First-principles data

- α-cristobalite SiO2(101) with 4.9 single silanols per nm², reaction O-Sn(NMe2)3* + H2S → O-Sn(NMe2)2(SH)* + HNMe2 (co-reactant's ligand exchange; following O-H* + Sn(NMe2)4 → O-Sn(NMe2)3* + HNMe2; the grafted Sn is bonded to one O of the surface), 1.63 nm² cell: r2SCAN+rVV10 (remark: not checked against measurements) E(pre-reaction complex) − E(surface) − E(gas-phase reactant) -0.55 eV, overall reaction energy ΔE (isolated reactants → isolated products) -0.66 eV, relative energy of the adsorbed product state before desorption (separated reactants = 0) -0.85 eV, ΔE_des (gaseous product) 0.19 eV
- RhSi (P2₁3), chlorine interstitial: PBEsol + defect scattering theory (remark: not checked against measurements; only the initial slope, as a whole at.% may add far less; may not be converged with the cell's size; less reliable, as a host atom has left its site; another form may be the real one) residual resistivity increase per at.% of defects, dilute limit 608 μΩ cm per at.%
- Te_P-doped InAlP₂ (P-4m2) at 1.56% site fraction, 3.4×10²⁰ Te/cm³, long-range-ordered alloy, regularly spaced neutral dopants, constrained to the pristine r2SCAN cell, no SO coupling: LAK on r2SCAN geometries (remark: not checked against measurements) undoped-host energy of the Γ–Z conduction valley 0.21 of the way from Γ toward Z, measured from the CBM 0.137 eV, doping-induced change in the separation from the CB minimum of the conduction valley at 0.21 along Γ→Z 0.009 eV, ER − Ec in the undoped host 0.323 eV, Δ(ER − E_CBM) of the conduction valley at R on doping 0.009 eV
- formation of [Ir(C₅H₇O₂)(H₂O)₄]²⁺ and 2 H₂O from [Ir(H₂O)₆]³⁺ and C₅H₇O₂⁻ in aqueous solution, ligand, in any protonation state: acetylacetonate: ωB97M-V/SMD//B3LYP-D4 with no outer waters (remark: this method missed its lab check; the method's mean absolute error on like measurements is 9.3 log units) log stability constant (log₁₀ K) at 25 °C 28.7, standard Gibbs free energy change for the reaction at 25 °C -163.7 kJ mol⁻¹
- fluorinated α-Al2O3(0001), with 15.3 bridging F per nm², band of the antisymmetric Al-F stretch of F bonded to two Al (mixed with the Al-F stretch of F bonded to two Al; the higher in wavenumber of 2 such; 2 modes per cell), 1.4 nm² surface cell: r2SCAN+rVV10 (remark: such values missed their lab check in r2SCAN+rVV10) mean harmonic wavenumber weighted by IR intensity 584 1/cm
- transition state 3 of the SiF₃-OSi(OH)₃ + HF₂⁻ reaction in water (Si–O scission pathway, cluster model of SiO₂), 1 further explicit water, etchant at 1 mol/L, associative path; at this point: H transfer: ωB97M-V/SMD//B3LYP-D4 Wiberg bond index (WBI) for the Si-O bond to the departing group 0.53, IAO-derived charge of the silicon center 1.99 e, charge of the departing O atom in the intrinsic atomic orbital basis -1.04 e
- CH₃O on Cl-precovered Rh(211) (5.6 Cl/nm²), supercell area of 1.07 nm²: rev-vdW-DF2 nearest-neighbour O_ads–Rh_surf distance 2.01 angstrom, C–H bond length in the adsorbate 1.10 angstrom, C–O bond length in the adsorbate 1.43 angstrom
- Si₃H₈ adsorbed on the CO-precovered Si-terminated CoSi₂(111) surface (3.6 CO/nm²), supercell area of 1.12 nm²: rev-vdW-DF2 (remark: this method missed its lab check on clean surfaces) adsorbate binding energy (negative = attractive) -0.49 eV, change in adsorbate binding energy from the clean surface (positive = weakened, negative = strengthened) 0.03 eV
- adsorbate-free Ir(111), O atom (in CH2O; bonded to C, and to 2 Ir of the surface) of the adsorbed product of the step OMe* → H2C=O* + H* (earlier: OMe is adsorbed alone), coverage = 0.98/nm2: RPBE ΔSCF on r2SCAN+rVV10 geometries (remark: not checked against measurements; the product may have lower forms) core-level O 1s binding-energy shift (relative to O bonded to H and C in gaseous MeOH, after adding the adsorbate-free surface's work function) -3.14 eV
- SiH₄(ads) → SiH₃(ads) + H(ads) on TaSi₂(101̄2) (Si termination, Br precoverage 7.9 nm⁻²), supercell area of 1.53 nm²: r2SCAN+rVV10//rev-vdW-DF2 (remark: the same calculation in rev-vdW-DF2 missed its lab check on clean surfaces' barriers; the layer has a lower arrangement that the search missed; the surface itself rearranges; the layer rearranges into a higher form than its reference, and a lower one may exist; may include a further rebuilding of the surface; getting through the layer probably has a higher barrier; it binds differently on the clean surface) coverage-induced shift of the transition-state energy from its clean-surface value, both relative to the gas phase 1.87 eV
- zinc-blende GaAs (F4̄3m), substitutional selenium on the arsenic site adjacent to an arsenic-on-gallium antisite defect, charge +1, atom: Ga with 3 As at 2.42 to 2.45 Å and 1 Se at 2.46 Å, 2.5 Å from the defect: r²SCAN ground-state partial charge on gallium from Bader analysis 0.73 e, change in Ga Bader charge relative to the perfect crystal 0.06 e
- Mo-site Hf in amorphous MoN, avg. over sites: r²SCAN (remark: not checked against measurements; a learned potential made the glass; some hops differ from the host atom's; sites were chosen for an easy hop of the host's atom) solute–vacancy binding energy for an adjacent Mo vacancy (positive = attraction) 0.43 eV, ΔQ relative to Mo self-diffusion (ΔEm − Eb, vacancy mechanism, Eb > 0 for attraction) -0.86 eV